r2SCAN run on Hf6Tl3C4 in P-6m2 finished: density = 13.08 g/cm³, energy above competing phases = 33 meV/atom, cohesive energy = 6.53 eV/atom, states at Fermi level = 0.23 per eV per atom
r2SCAN+rVV10 run on Y5Zr2N6F2 in R-3m, #166 finished: formation energy = -2.4 eV/atom